Simulation summary

Within r²SCAN, La2NiGa in P21/m is found to have an average volume per atom of 25.6 Å^3/atom. Within r²SCAN, Hf₂In₃Pd₄ in P3̄m1 is found to have an average volume per atom of 18.1 Å^3/atom.